When one impact of a neutral 50 eV Ar atom on clean Si(100)-p(2×2) with buckled dimers (impact along the surface normal, target point offset 0.1 Å from the highest Si, initial lateral distances 0.10 Å to top Si and 1.82 Å to subsurface Si (1.4 Å deep), substrate temperature 0 K, at the time of maximum force on the incident particle) is calculated with PBEsol on r2SCAN geometries (remark: not checked against measurements; one trajectory, not a mean), the system potential energy measured from that of the unperturbed target and the free projectile is 19.45 eV.

When an isolated Cu adatom on Cu(100) with 0.25 ML of Pb substituted into the surface layer is calculated with RPBE (remark: the same calculation in r2SCAN+rVV10 missed its lab check on metal adatoms; the adatom is metastable, as it's lower once it enters or rearranges the surface; the added element's arrangement is assumed), the adsorption energy relative to the free atom (negative = bound) is -2.164 eV.

We ran HSE06 on r2SCAN geometries on an O atom (bonded to 2 In and 1 Zn; 3.17 Å from the defect) at interstitial H (charge -1; as a hydroxyl; nearest metals Zn at 2.7 Å, In at 2.8 Å, In at 2.8 Å, In at 2.8 Å and Zn at 2.9 Å) in a-In–Ga–Zn–O with cation ratio In:Ga:Zn = 5:1:3 (remark: such values missed their lab check; a learned potential made the glass; it may ionize in a larger cell; metals trap two of the electrons, and in HSE06 such forms are almost never as stable as charge +1; includes a lasting rearrangement of the glass) and found that its ¹⁷O QCC (C_Q) is 4.59 MHz.

We ran RPBE on Σ3 [1-10] asymmetric tilt grain boundary with (77-5)/(-1 -1 11) boundary planes in fcc Au (remark: the same calculation in r2SCAN missed its lab check) and found that its grain boundary formation energy is 0.230 J/m^2.

When the reaction Hf(N(CH3)2)(Cp)* → Hf(Cp)* + N(CH3)2* on Si-terminated HfSi(210) (axes b < c < a) is calculated with rev-vdW-DF2, the Hf–N distance in the transition state, breaking bond is 3.34 Å, the absolute value of the transition-state imaginary frequency, frozen slab is 75 cm^-1, the transition-state net Bader charge of the adsorbate is 0.06 e and the zero-point vibrational energy correction to the forward reaction barrier is -0.04 eV.

We ran rev-vdW-DF2 on Mg substituting for one Al atom at a depth of 2.4 Å in Al(111) (remark: this method missed its lab check on pure metals) and found that its E<sub>sub</sub> (Mg replacing Al, solid Mg and Al as references) is 0.09 eV and its impurity segregation energy, E(this site) − E(same site type 4.7 Å deep) is 0.03 eV.

When N occupying the oxygen site in underdense a-InGaZnO<sub>4</sub> (ρ = 5.53 g cm⁻³) (charge state -1, nitride ion, bond lengths N–Ga 1.88 Å and N–In 2.09, 2.16 and 2.20 Å) is calculated with DFT-r2SCAN (remark: a learned potential made the glass), the wavenumber of the highest harmonic normal mode of the defect in a frozen host is 671 cm^-1 and the atoms-in-molecules (AIM) charge on that nitrogen atom is -1.58 e.

When the SiH<sub>2</sub>F<sub>2</sub>* → SiHF<sub>2</sub>* + H* step on the Si-terminated IrSi(011) slab (axes b < a < c) is calculated with rev-vdW-DF2 (remark: not checked against measurements), the energy change of the surface reaction, each species adsorbed on its own is -1.60 eV.

We ran optB88-vdW//r2SCAN+rVV10 on the reaction MoOCl4 → MoOCl3* + Cl* at a full inhibitor layer of trimethoxy(propyl)silane (bound by Si(nPr)(OMe)3 → SiC5H13O2* + CH2O* + ½ H2; 2.0 per nm²) on clean Mo(110) (1.54 nm² supercell) (remark: not checked against measurements; an unconfirmed saddle; the inhibitors move aside, over an unknown barrier) and found that its ΔE‡ relative to the separated reactants is -3.26 eV and its activation energy E<sub>a</sub> referenced to the adsorbed state is 0.12 eV.

We ran ωB97M-V//ωB97X-D3(BJ) on gaseous WCl5(NCMe) (name: (acetonitrile)pentachlorotungsten) (remark: not checked against measurements; far from the other functionals) and found that its IP_vert is 8.23 eV and its adiabatic ionization energy is 8.03 eV.

We ran r2SCAN+rVV10 on parallel-stacked bilayer WSe<sub>2</sub> in AbA BcB registry (+1% equibiaxial strain, bottom-up stacking notation, uppercase anions) (remark: not checked against measurements) and found that its valence-band maximum (VBM) at Γ vs. vacuum above the slab is -5.191 eV, its contribution of layer 1 from the bottom to the valence band maximum is 46 %, its contribution of layer 2 from the bottom to the valence band maximum is 54 %, its E<sub>C</sub>(K) − E<sub>vac</sub>,top is -3.877 eV, its proportion of the conduction-band-edge state localised in layer 1 from the bottom is 100 % and its proportion of the conduction-band-edge state localised in layer 2 from the bottom is 0.00 %.

When one NO molecule in amorphous-phase Si<sub>4</sub>O<sub>5</sub>N<sub>2</sub> (at the minimum-energy site of one simulation cell, centre 2.94 Å from the closest atom of the guest-free glass, closest contact N···O = 2.77 Å) is calculated with rev-vdW-DF2 on r2SCAN+rVV10 geometries (remark: not checked against measurements; a learned potential made the glass; the search can miss sites where the gas takes an electron or reacts), the gas insertion energy E<sub>ins</sub> (w.r.t. the free gas, negative for binding) is -0.31 eV.

When hcp Ru(10-10) substrate with a thin melt-and-quench RuO<sub>2</sub> coating (coverage 42 atoms/nm², average of 2 configurations, top two substrate layers 0.78 Å apart as cut, 92 Å² surface cell) is calculated with DFT-r2SCAN (remark: not checked against measurements; a learned potential made the layer), the fraction of reflected electrons with conserved in-plane wavevector is 0.35 and the interband reflection probability of electrons is 0.58.

When Mo<sub>Si</sub> in 4H-silicon carbide (k configuration on the Si sublattice, M(q = +2) = 0 μ_B, M(q = +1) = 1 μ_B) is calculated with DFT-r2SCAN (remark: such values missed their lab check), the lattice relaxation energy in charge state +2, starting from the relaxed structure of charge state +1 is 0.30 eV, the Huang–Rhys factor on the q = +2 potential energy surface, starting from the q = +1 structure is 3.6, the effective phonon energy at charge +2, +2/+1 configuration coordinate is 73 meV, the lattice relaxation energy in charge state +1, starting from the relaxed structure of charge state +2 is 0.30 eV, the Huang–Rhys factor on the q = +1 potential energy surface, starting from the q = +2 structure is 3.6 and the effective phonon energy at charge +1, +2/+1 configuration coordinate is 73 meV.

When an isolated neutral B–Ge atom pair (most stable electronic state found, E = 0 for the dissociated atoms) is calculated with scalar-relativistic MP2 (remark: not checked against measurements), the pair potential V(r) at r = 1.4 Å is 2.902 eV, the pair potential V(r) at r = 1.5 Å is 0.482 eV and the pair potential V(r) at r = 1.6 Å is -1.199 eV.

We ran B2GP-PLYP-D3(BJ)//ωB97X-D3(BJ) on the gas-phase dissociative electron attachment e⁻ + SnH3(OSiMe3) → SnH3⁻ + OSiMe3 (remark: not checked against measurements) and found that its minimum energy thermochemically required for the reaction at 0 K is 2.34 eV.

We ran RPBE//rev-vdW-DF2 on atomic H adsorbed on Ru(0001) precovered with 1.9 dmbd per nm² (1.59 nm² cell, dmbd: 2,3-dimethylbutadiene) (remark: the same calculation in rev-vdW-DF2 missed its lab check on clean surfaces) and found that its formation energy relative to H<sub>2</sub>(g) is -0.42 eV.

We ran rev-vdW-DF2 on the band of the bend of CH bonded to two C and Hf (mixed with the C-C stretch of CH bonded to two C and Hf; O-C stretch of CH3 bonded to O; the 2nd highest in wavenumber of 5 such; 6 modes per cell) at the reacting site after the step O-H* + Hf(MeCp)2Me(OMe) → O-Hf(MeCp)2(OMe)* + CH4 on alpha-cristobalite SiO<sub>2</sub> (101) surface carrying 4.9 × 10¹⁴ single silanols/cm² (cell area 1.6 nm²) (remark: not checked against measurements; the product may have lower forms) and found that its infrared intensity I<sub>⊥</sub> (per cell, field perpendicular to the surface plane) is 76 km/mol.

When the ReOCl<sub>2</sub>⁻ + Cl dissociation channel of electron attachment to an isolated ReOCl<sub>3</sub> molecule is calculated with r2SCAN-D4//ωB97X-D3(BJ) (remark: not checked against measurements), the minimum energy thermochemically required for the reaction at 0 K is 1.61 eV.

We ran one-shot HSE06 on r2SCAN+rVV10 orbitals and geometries on a freestanding Hf<sub>0.5</sub>Zr<sub>0.5</sub>O<sub>2</sub> membrane with (001) faces and 6 cation layers, derived from the monoclinic P21/c polymorph (Hf and Zr ordered on alternate planes, bare slab with its in-plane cell relaxed, areas taken before relaxation) (remark: not checked against measurements) and found that its energy of the parent bulk crystal relative to the bulk monoclinic (P21/c) phase is 0.1 meV per cation.

We ran ωB97M-V//ωB97X-D3(BJ) on electron-induced dipolar dissociation (DD) of an isolated Al(OSiH<sub>3</sub>) molecule into Al⁺ and [SiH<sub>3</sub>O]⁻ (remark: not checked against measurements) and found that its minimum energy thermochemically required for the reaction at 0 K is 8.46 eV.

When gaseous AlF2Cl⁻ (doublet, anion of: chlorodifluoroaluminium) is calculated with ωB97X-D3(BJ), the center–ligand internuclear distance R(Al–F) is 1.702 Å, the Al–Cl distance is 2.213 Å, the Cl-Al-F bond angle (min.) is 107 degrees, the ∠(Cl–Al–F)_max is 108 degrees and the F–Al–F interatomic angle is 109 degrees.

We ran LAK + Landauer transport on Ta at the Σ5 (210)[001] symmetric tilt grain boundary in fcc Ir (on Ir sites, solute coverage 1.21 atoms/nm²) (remark: the same calculation in r2SCAN missed its lab check on pure metals' clean boundaries; may not be converged) and found that its solute contribution to the specific grain boundary resistance is 0.081 fΩ m², its resistance-area product is 0.566 fΩ m², its average electron reflection coefficient is 53.3 % and its Landauer conductance per unit area is 0.9429 ×10¹⁵ S/m².

When gaseous GaMe(AsH3) (name: (arsine)(methyl)gallium) is calculated with binary-encounter-Bethe (BEB) theory on Hartree-Fock orbitals with an ωB97M-V threshold (remark: not checked against measurements), the Maxwellian electron-impact ionization rate coefficient at T<sub>e</sub> = 2 eV is 9.5e-16 m³/s, the Maxwellian electron-impact ionization rate coefficient at T<sub>e</sub> = 3 eV is 5.1e-15 m³/s, the Maxwellian electron-impact ionization rate coefficient at T<sub>e</sub> = 5 eV is 2.5e-14 m³/s and the Maxwellian electron-impact ionization rate coefficient at T<sub>e</sub> = 10 eV is 1e-13 m³/s.